Calculated properties

Within PBEsol, Ni substituting for Ga in MnGaGe (space group P4/nmm) (1 in 8) (remark: doubtful) is found to have a total spin magnetic moment of the cell of 14.73 Bohr magnetons.

Zn substituting for Al (next to 8 Al and 3 Mn) in Mn5Al8 (space group R3m) (1 in 16) was studied in PBEsol, where its D(E) averaged from about 0.4 eV below to about 0.4 eV above EF equals 0.680 states/eV per atom, its spin polarization P close to the Fermi level equals -13.06 %, its total spin magnetic moment of the cell equals 3.731 Bohr magnetons and its largest atomic spin magnetic moment equals 1.572 Bohr magnetons.

The (100) surface of CaMgTaN3 (space group #11) (11.5 Å thick film) was studied in vdW-DF2 (remark: doubtful: it includes the strain energy of another functional's geometry), where its E_surf equals 2.1 J/m2.

Within PBEsol+DMFT, the (010) surface of CoMnS3 (space group #11) (8.2 Å thick film) is found to have a highest long-lived on-site d-electron moment in the paramagnetic (PM) phase of 2.111 Bohr magnetons and a max. d-shell μ_inst of 2.665 Bohr magnetons.